Computed values

According to r2SCAN meta-GGA, PdNiLa (space group Immm, no. 71) has a resistivity–mean free path product along the worst axis of 29.8 ×10⁻¹⁶ Ω m².

According to r2SCAN meta-GGA, Y2Pt4CuAs3 (space group P-4m2) has a resistivity–mean free path product along the worst axis of 29.3 ×10⁻¹⁶ Ω m².

According to r2SCAN meta-GGA, ScZnSr$_{2}$O$_{5}$ (space group Cmc2$_{1}$, no. 36) has a resistivity–mean free path product along the worst axis of 80.3 ×10⁻¹⁶ Ω m² and a degree of transport spin polarisation of -100 %.

At the r2SCAN meta-GGA level, Cu$_{3}$Ba$_{2}$Si$_{5}$ (space group Ibam, no. 72) shows a resistivity–mean free path product along the worst axis of 49.2 ×10⁻¹⁶ Ω m².

According to r2SCAN meta-GGA, Rh$_{9}$Mn$_{2}$Cr (space group P4/mmm, no. 123) has a resistivity–mean free path product along the worst axis of 17.0 ×10⁻¹⁶ Ω m² and a degree of transport spin polarisation of -7 %.

According to r2SCAN meta-GGA, Sr4Cu3Al (space group Pmm2) has a resistivity–mean free path product along the worst axis of 50.8 ×10⁻¹⁶ Ω m².

According to r2SCAN meta-GGA, In$_{3}$Pt$_{2}$Ba$_{3}$ (space group Cmcm, no. 63) has a resistivity–mean free path product along the worst axis of 52.6 ×10⁻¹⁶ Ω m².

According to r2SCAN meta-GGA, Pt$_{5}$RuZr$_{2}$ (space group Pbam, no. 55) has a resistivity–mean free path product along the worst axis of 17.0 ×10⁻¹⁶ Ω m².

According to r2SCAN meta-GGA, Sn$_{6}$InMg$_{5}$ (space group Immm, no. 71) has a resistivity–mean free path product along the worst axis of 15.3 ×10⁻¹⁶ Ω m².

According to r2SCAN meta-GGA, Ag$_{3}$PtSr$_{2}$ (space group Cm, no. 8) has a resistivity–mean free path product along the worst axis of 30.3 ×10⁻¹⁶ Ω m².

At the r2SCAN meta-GGA level, Ru$_{4}$NbZr$_{3}$ (space group Pmmm, no. 47) shows a resistivity–mean free path product along the worst axis of 23.5 ×10⁻¹⁶ Ω m².

At the r2SCAN+rVV10 level, La8NTe3S3 (space group R-3m) shows a resistivity–mean free path product along the worst axis of 129 ×10⁻¹⁶ Ω m² and a degree of transport spin polarisation of -11 %.

According to r2SCAN meta-GGA, CoScGe (space group P$\bar{6}$2m, no. 189) has a resistivity–mean free path product along the worst axis of 110 ×10⁻¹⁶ Ω m² and a degree of transport spin polarisation of 7 %.

At the r2SCAN meta-GGA level, Al$_{2}$RhTa (space group P4/mmm, no. 123) shows a resistivity–mean free path product along the worst axis of 17.3 ×10⁻¹⁶ Ω m².

According to r2SCAN meta-GGA, Ga$_{2}$Mg$_{2}$La (space group I4/mmm, no. 139) has a resistivity–mean free path product along the worst axis of 26.1 ×10⁻¹⁶ Ω m².

According to r2SCAN meta-GGA, VNiIr2 (space group R-3m) has a resistivity–mean free path product along the worst axis of 16.7 ×10⁻¹⁶ Ω m² and a degree of transport spin polarisation of 10 %.

At the r2SCAN+rVV10 level, BiHfCa (space group P4/nmm, no. 129) shows a resistivity–mean free path product along the worst axis of 547 ×10⁻¹⁶ Ω m².

According to r2SCAN meta-GGA, CuPtRhTa (space group I$\bar{4}$m2, no. 119) has a resistivity–mean free path product along the worst axis of 16.3 ×10⁻¹⁶ Ω m².

According to r2SCAN meta-GGA, Ca2PtSn3 (space group Cm) has a resistivity–mean free path product along the worst axis of 35.3 ×10⁻¹⁶ Ω m².

According to r2SCAN meta-GGA, Pd$_{5}$NiTi$_{6}$ (space group C2/m, no. 12) has a resistivity–mean free path product along the worst axis of 14.8 ×10⁻¹⁶ Ω m².

According to r2SCAN meta-GGA, IrZnBi (space group I4/mmm) has a resistivity–mean free path product along the worst axis of 18.5 ×10⁻¹⁶ Ω m².

At the r2SCAN meta-GGA level, Sc3Te (space group Cmcm) shows a resistivity–mean free path product along the worst axis of 59.9 ×10⁻¹⁶ Ω m² and a degree of transport spin polarisation of 22 %.

According to r2SCAN+rVV10, Ba$_{2}$SiAs$_{3}$ (space group Cmce, no. 64) has a resistivity–mean free path product along the worst axis of 152 ×10⁻¹⁶ Ω m².

At the r2SCAN meta-GGA level, Ba6Mg5In (space group Immm) shows a resistivity–mean free path product along the worst axis of 31.0 ×10⁻¹⁶ Ω m².

At the r2SCAN meta-GGA level, Ga$_{4}$Zn$_{2}$Ag$_{5}$ (space group C2/m, no. 12) shows a resistivity–mean free path product along the worst axis of 16.8 ×10⁻¹⁶ Ω m².

At the r2SCAN meta-GGA level, AgInGa (space group Pmmm) shows a resistivity–mean free path product along the worst axis of 14.0 ×10⁻¹⁶ Ω m².

According to r2SCAN meta-GGA, Zr4Ag3Au (space group P4mm) has a resistivity–mean free path product along the worst axis of 16.7 ×10⁻¹⁶ Ω m².

According to r2SCAN meta-GGA, AuScY$_{2}$O (space group P4/mmm, no. 123) has a resistivity–mean free path product along the worst axis of 21.6 ×10⁻¹⁶ Ω m² and a degree of transport spin polarisation of -1 %.

According to r2SCAN meta-GGA, TaHf$_{3}$C$_{4}$ (space group Cmmm, no. 65) has a resistivity–mean free path product along the worst axis of 14.7 ×10⁻¹⁶ Ω m².

At the r2SCAN meta-GGA level, CuZr$_{2}$Sc (space group P4mm, no. 99) shows a resistivity–mean free path product along the worst axis of 21.3 ×10⁻¹⁶ Ω m² and a degree of transport spin polarisation of -14 %.

At the r2SCAN meta-GGA level, CrNi3Sb4 (space group P-3m1) shows a resistivity–mean free path product along the worst axis of 21.0 ×10⁻¹⁶ Ω m² and a degree of transport spin polarisation of 32 %.

According to r2SCAN meta-GGA, Sn$_{2}$CuPdLa (space group P2$_{1}$/m, no. 11) has a resistivity–mean free path product along the worst axis of 23.4 ×10⁻¹⁶ Ω m².